Computed values

r2SCAN-D4//ωB97X-D3(BJ) run on gas-phase protolysis RuCp2 + CH3CH2OH → Ru(CH3CH2O)Cp + CpH (remark: the same calculation in ωB97M-V missed its lab check on activation energies; the saddle lies below the separated products) finished: singlet TS enthalpy relative to isolated reactants (T = 298 K) = 164.2 kJ/mol
HSE06 on r2SCAN geometries run on amorphous indium gallium zinc oxide with an atomic ratio of In:Ga:Zn = 3:1:1, O atom (bonded to 3 In and 1 Zn; 3.71 Å from the defect) at interstitial H (charge +1; as a hydroxyl; nearest metals In at 2.6 Å, Ga at 2.7 Å, In at 2.7 Å, In at 2.9 Å and In at 3.0 Å) (remark: such values missed their lab check; a learned potential made the glass; the sign means little, as η is near 1) finished: nuclear quadrupole coupling constant C_Q of ¹⁷O = -2.31 MHz
HSE06 on r2SCAN geometries run on amorphous In-Ga-O with In:Ga = 1:2, In atom (neighbours O at 2.02, 2.06, 2.10, 2.16 and 2.28 Å; nearest metal Ga at 3.11 Å; 2.38 Å from the defect) at an O vacancy (charge +2; the missing O was bonded to 1 In and 2 Ga; nearest metals In at 2.4 Å, Ga at 2.5 Å, Ga at 2.6 Å, Ga at 2.8 Å and Ga at 3.2 Å) (remark: such values missed their lab check, which had only other elements; a learned potential made the glass; includes a lasting rearrangement of the glass) finished: ¹¹⁵In quadrupole coupling C_Q (eQV_zz/h) = -312 MHz, electric field gradient asymmetry parameter = 0.53
RPBE//rev-vdW-DF2 run on reaction Al(C2H5)3* + CuCl* → Al(C2H5)3Cl* + Cu* on Al/Cu-terminated θ-CuAl2(101) (remark: this method puts whole depositions too far uphill) finished: surface reaction energy ΔE, each adsorbate in its own cell = -0.05 eV
PBE0-D3(BJ)//ωB97X-D3(BJ) run on post-reaction complex for the gas-phase ligand metathesis SnHCl3 + AlH3 → SnH2Cl2 + AlH2Cl, singlet (remark: not checked against measurements) finished: enthalpy minus the summed enthalpies of the isolated reactants, all at 298 K = -147.8 kJ/mol
r2SCAN+rVV10 run on GaMe3 adsorbed on fluorinated rutile GeO2(110), with 5.6 terminal F and 5.6 bridging F per nm², coverage 0.93 per nm², intact (remark: not checked against measurements; the gap nearly closes, so it's sensitive to the cell and method; depends on the slab's thickness) finished: E_slab+ads − E_slab − E_ads,free = -0.57 eV
rev-vdW-DF2 run on the reaction Ni(dmap)2(g) + AlH3(N(CH3)3)(g) → NiAl(s) + 2 CH3N(CH3)CH2C(CH3)O(g) + N(CH3)3(g) + 5/2 H2(g), dmap: 1-dimethylamino-2-propoxide (remark: this method missed its lab check, putting depositions too far uphill) finished: electronic energy change of the reaction, ΔE = -0.27 eV, reaction free energy at 200 °C with each gas at 1 bar = -3.40 eV, reaction free energy at 300 °C with each gas at 1 bar = -3.97 eV, reaction free energy at 400 °C with each gas at 1 bar = -4.55 eV
HSE06 run on quartz (SiO2) (P3221), Ga_Si–Ga_Si, in its lowest form at each charge (remark: the supercell may bias an open shell's anisotropy; not checked against measurements) finished: rate of change of the formation energy with equibiaxial tensile strain in (001), charge -1, Fermi level at the top of the valence band = -82 meV/%, strain derivative of the defect formation energy for uniaxial stress along [100] (tensile strain positive), charge state -1, E_F at the VBM, minimum over defect orientations = -55 meV/%, upper limit over orientations of the formation energy vs. tensile strain slope, uniaxial stress along [100], charge -1, Fermi energy at the valence band edge = -30 meV/%